[DD-RSH-CAM] 2H-WSe2, barium dopant on a tungsten site (BaW): d_min(Ba–Se), q = +1 = 2.78 Å, magnitude of the Ba displacement from its lattice site for defect charge +1 = 0.62 Å, d_min(Ba–Se), q = 0 = 2.82 Å, magnitude of the Ba displacement from its lattice site for defect charge 0 = 0.36 Å, d_min(Ba–Se), q = -1 = 2.86 Å, magnitude of the Ba displacement from its lattice site for defect charge -1 = 0.08 Å